Simulation summary

We ran transition-state theory on rev-vdW-DF2//r2SCAN+rVV10 (no better than guessing on published processes) on the initial uptake of MoCl5 after the inhibitor butylphosphonic acid (100 Pa; a full layer wherever it stays) on pristine Mo(110) compared to a-Ta2O5 with a surface OH density of 4.7 per nm² (precursor supplied at 10 Pa) (remark: this method missed its lab check on sticking probabilities; first steps on ideal surfaces, not a film's selectivity; one patch of a glass that a learned potential made; the slab has a lower form; this approach missed its lab check on selectivity; uptake on Ta2O5 may be too high) and found that its log10 of the uptake rate ratio of Mo(110) to Ta2O5 at 250 °C is -18.9.